Simulation summary

- Tc2IrN [P-6m2]: r2SCAN modulus of rigidity 168 GPa, Young's modulus (Y) 437 GPa